Calculated properties

When layered hexagonal (held flat) AlN with Ga on 16.7% of the cation sites (stress-free, one quasi-random Al40Ga8N48 cell) is calculated with r²SCAN+rVV10, the volume per cation site is 19.82 Å³ and the c/a ratio is 1.282.
When the P21/c monoclinic phase of Hf$_{0.5}$Zr$_{0.5}$O$_2$ with Sc dopants at 12.5% of cation sites and charge-neutralizing O vacancies at 3.12% of sites (lattice-matched to the polar phase's (111) plane under +2% biaxial strain, own minimum-energy orientation, cation disorder from a single Hf$_{14}$Zr$_{14}$Sc$_4$O$_{62}$ SQS) is calculated with r²SCAN+rVV10, the volume per cation site is 33.63 Å³ and the mean in-plane stress (positive if tensile) is -1.9 GPa.
We ran r²SCAN+rVV10 on rock salt GaN with Zn on 4.17% of the cation sites and Zr on 4.17% of the cation sites (stress-free, one quasi-random Ga44Zn2Zr2N48 cell) and found that its volume per cation site is 19.02 Å³.
We ran r²SCAN+rVV10 on P42/nmc tetragonal Hf$_{0.5}$Zr$_{0.5}$O$_2$, Ca on 9.38% of cation sites, compensating O vacancies on 4.69% of O sites (σ = 0, single SQS configuration, Zr$_{15}$Hf$_{14}$Ca$_3$O$_{61}$) (remark: the tetragonal cell is distorted, and is tetragonal only on average; nearer to cubic than to tetragonal) and found that its volume per cation site is 33.50 Å³.
We ran r²SCAN+rVV10 on polar orthorhombic (Pca21) ZrO2 with La on 12.5% of the cation sites and Ta on 12.5% of the cation sites (stress-free, one quasi-random Zr24La4Ta4O64 cell, uniform polarization reversal with the polar and spacer layers swapping roles) (remark: the polar phase is strongly distorted) and found that its volume per cation site (at the transition state) is 35.43 Å³ and its computed band gap (at the transition state) is 4.12 eV.
When HfO$_2$ in the polar orthorhombic Pca2_1 structure with Y replacing 6.25% and Ce replacing 3.12% of the cations, charge-balanced by vacancies on 1.56% of the O sites (stress-free, one SQS (Hf$_{29}$Y$_2$CeO$_{63}$), homogeneous switching, polar layers become spacers and spacers become polar) is calculated with r²SCAN+rVV10 (remark: another path to the same state is lower), the volume per cation site (at the transition state) is 35.67 Å³ and the computed band gap (at the transition state) is 2.17 eV.
We ran r²SCAN+rVV10 on orthorhombic antipolar HfO$_2$ (space group No. 61, Pbca) containing bismuth on 6.25% of its cation sites and charge-balancing oxygen vacancies on 1.56% of its O sites (σ = 0, single SQS configuration, Hf$_{30}$Bi$_2$O$_{63}$) and found that its volume per cation site is 33.38 Å³.
When polar orthorhombic (Pca21) Hf0.5Zr0.5O2 with Ti on 6.25% of the cation sites ((001) film at +2% biaxial strain, one quasi-random Hf15Zr15Ti2O64 cell, uniform polarization reversal with the polar and spacer layers swapping roles) is calculated with r²SCAN+rVV10, the volume per cation site (at the transition state) is 34.37 Å³ and the computed band gap (at the transition state) is 3.48 eV.
We ran r²SCAN+rVV10 on rocksalt-structured GaN with 8.33% of its cation sites taken by Mg and 8.33% by Hf (σ = 0, single SQS configuration, Ga$_{40}$Mg$_4$Hf$_4$N$_{48}$) and found that its volume per cation site is 19.30 Å³.
When aluminum-doped HfO$_2$ in the polar Pca2_1 phase, Al on 6.25% of cation sites with compensating V_O on 1.56% of O sites (lattice-matched to the polar phase's (111) plane under +3% biaxial strain, own minimum-energy orientation, cation disorder from a single Hf$_{30}$Al$_2$O$_{63}$ SQS) is calculated with r²SCAN+rVV10 (remark: the best-oriented polar phase is strongly distorted), the volume per cation site is 33.66 Å³ and the mean in-plane stress (positive if tensile) is 6.8 GPa.
We ran r²SCAN+rVV10 on Pca2₁ HfO$_2$ with Sc on 3.12% and Ta on 3.12% of the cation sites (σ = 0, single SQS configuration, Hf$_{30}$ScTaO$_{64}$) and found that its volume per cation site is 33.01 Å³ and its mean polar displacement of the anions from their fluorite sites is 0.286 Å.
We ran r²SCAN+rVV10 on P42/nmc tetragonal HfO$_2$, Ba on 3.12% of cation sites, compensating O vacancies on 1.56% of O sites (lattice-matched to the polar phase's (001) plane under -2% biaxial strain, own minimum-energy orientation, cation disorder from a single Hf$_{31}$BaO$_{63}$ SQS) (remark: the tetragonal cell is distorted, and is tetragonal only on average) and found that its volume per cation site is 32.71 Å³ and its mean in-plane stress (positive if tensile) is -7.1 GPa.
We ran r²SCAN+rVV10 on Pca2₁ ZrO$_2$ with La on 3.12% and Ta on 3.12% of the cation sites (unstressed, one Zr$_{30}$LaTaO$_{64}$ SQS, uniform polarization inversion, SA-type oxygen displacement across the cation planes, Pbcm structure on the path) and found that its volume per cation site (at the transition state) is 33.38 Å³ and its computed band gap (at the transition state) is 4.16 eV.
When polar orthorhombic (Pca21) Hf0.5Zr0.5O2 with Al on 12.5% of the cation sites and Ta on 12.5% of the cation sites (stress-free, one quasi-random Hf12Zr12Al4Ta4O64 cell, lowest unconstrained path found for polarization reversal in 32 formula units) is calculated with r²SCAN+rVV10 (remark: the saddle is unconfirmed), the volume per cation site (at the transition state) is 34.12 Å³ and the computed band gap (at the transition state) is 4.33 eV.
When antipolar orthorhombic (Pbca) Hf0.5Zr0.5O2 with Y on 12.5% of the cation sites, Ti on 6.25% of the cation sites and compensating vacancies on 3.12% of the O sites (stress-free, one quasi-random Hf13Zr13Y4Ti2O62 cell) is calculated with r²SCAN+rVV10, the volume per cation site is 33.83 Å³.
When Pca2₁ ZrO$_2$ with 6.25% Ce on the cation sites (lattice-matched to the polar phase's (111) plane under +3% biaxial strain, own minimum-energy orientation, cation disorder from a single Zr$_{30}$Ce$_2$O$_{64}$ SQS) is calculated with r²SCAN+rVV10, the volume per cation site is 35.55 Å³ and the mean in-plane stress (positive if tensile) is 8.0 GPa.
When wurtzite AlN co-doped with Mg (16.7% of cation sites) and Si (16.7% of cation sites) ((0001) film, in-plane biaxial strain -2%, a single quasi-random Al$_{32}$Mg$_8$Si$_8$N$_{48}$ configuration) is calculated with r²SCAN+rVV10, the volume per cation site is 20.36 Å³, the c/a ratio is 1.651, the mean internal parameter u is 0.3763 and the mean in-plane stress (positive if tensile) is -9.7 GPa.
When hexagonal wurtzite Al$_{0.75}$Sc$_{0.25}$N with a cation-site Zn fraction of 8.33% and an anion-site O fraction of 8.33% (zero external stress, single Al$_{32}$Sc$_{12}$Zn$_4$N$_{44}$O$_4$ SQS cell, concerted ferroelectric switching via layered hexagonal geometry) is calculated with r²SCAN+rVV10, the volume per cation site (at the transition state) is 21.56 Å³, the c/a ratio (at the transition state) is 1.287 and the computed band gap (at the transition state) is 2.23 eV.
When Lu-doped wurtzite GaN with Lu on 33.3% of cation sites ((0001) film, in-plane biaxial strain +3%, a single quasi-random Ga$_{32}$Lu$_{16}$N$_{48}$ configuration) is calculated with r²SCAN+rVV10, the volume per cation site is 26.36 Å³, the c/a ratio is 1.472, the mean internal parameter u is 0.4030 and the mean in-plane stress (positive if tensile) is 7.3 GPa.
We ran r²SCAN+rVV10 on monoclinic Hf$_{0.5}$Zr$_{0.5}$O$_2$ (P21/c) alloyed with Ce at 6.25% of the metal sites (lattice-matched to the polar phase's (111) plane under +1% biaxial strain, own minimum-energy orientation, cation disorder from a single Hf$_{15}$Zr$_{15}$Ce$_2$O$_{64}$ SQS) and found that its volume per cation site is 33.60 Å³ and its mean in-plane stress (positive if tensile) is -4.7 GPa.
When barium-doped ZrO$_2$ in the polar Pca2_1 phase, Ba on 3.12% of cation sites with compensating V_O on 1.56% of O sites (Zr$_{31}$BaO$_{63}$ SQS (one configuration), (001) film strained biaxially by -3%, collective polarization reversal, anions crossing the cation planes, Pbcm-mediated) is calculated with r²SCAN+rVV10, the volume per cation site (at the transition state) is 32.87 Å³ and the computed band gap (at the transition state) is 3.91 eV.
We ran r²SCAN+rVV10 on wurtzite AlN with Mg on 16.7% of the cation sites and Ta on 8.33% of the cation sites ((0001) film at -1% biaxial strain, one quasi-random Al36Mg8Ta4N48 cell, lowest unconstrained path found for polarization reversal in 48 formula units) and found that its volume per cation site (at the transition state) is 22.03 Å³, its c/a ratio (at the transition state) is 1.631 and its computed band gap (at the transition state) is 2.22 eV.
We ran r²SCAN+rVV10 on calcium-doped ZrO$_2$ in the polar Pca2_1 phase, Ca on 3.12% of cation sites with compensating V_O on 1.56% of O sites (Zr$_{31}$CaO$_{63}$ SQS (one configuration), (111) film strained biaxially by -2%, collective polarization reversal, anions crossing the cation planes, Pbcm-mediated) and found that its volume per cation site (at the transition state) is 32.76 Å³ and its computed band gap (at the transition state) is 3.67 eV.
When Sc-doped GaN in the planar-constrained layered hexagonal phase (25% cation substitution, dopants sequentially filling neighboring (0001) planes) (fully relaxed Ga$_{36}$Sc$_{12}$N$_{48}$ supercell) is calculated with r²SCAN+rVV10, the volume per cation site is 23.02 Å³ and the c/a ratio is 1.294.